O interstitial near the amorphous Al$_2$O$_3$/amorphous InGa$_3$Zn$_2$O$_8$ interface, host a-Al$_2$O$_3$, depth from interface 2: 2.9 Å, bonded neighbors: 4 Al at q = +2, 3 Al at q = -2; DFT (r2SCAN) (remark: one site in one model; a metastable level in HSE06; the glass itself may hold the carrier; the same calculation in HSE06 missed its lab check); (0/-1) charge transition level above the VBM of amorphous InGa$_3$Zn$_2$O$_8$: 0.97 eV; (-1/-2) charge transition level above the VBM of amorphous InGa$_3$Zn$_2$O$_8$: 1.11 eV
missing gallium atom with added H near the interface of amorphous HfO$_2$ on amorphous InGa$_3$Zn$_2$O$_8$, 3.0 Å into the a-InGa$_3$Zn$_2$O$_8$ from interface 1; TASK (remark: one site in one model; the passivant doesn't stay bonded at the defect; includes a wider rearrangement of the stack; its depth differs with its charge; the same calculation in HSE06 missed its lab check); (+1/-2) charge transition level above the VBM of amorphous InGa$_3$Zn$_2$O$_8$: 1.11 eV